HSE predicts that rhodium at an interstitial site (Rhᵢ) in c-Si (charge 0, spin 1/2, about C2v symmetry, nucleus: Si with 4 Si at 2.35 to 2.36 Å, 4.44 Å from the atom with the most spin, mean of 4 alike) (remark: sensitive to the k-mesh; the isotropic part lacks core polarization) has a Fermi-contact hyperfine coupling a for silicon-29 of -12.7 MHz and a ²⁹Si anisotropic hyperfine parameter b (with A∥ = a + 2b) of -1.80 MHz.